We ran r2SCAN on a Si dangling bond (backed by three Si, a centre of the Pb family) near the interface of SiO2/Si(110) interface (at a depth of 1.0 Å in the Si from interface 1) (remark: one site in one model; the same calculation in HSE06 failed its lab check) and found that its 0/-1 CTL with respect to the VBM of Si is 0.66 eV.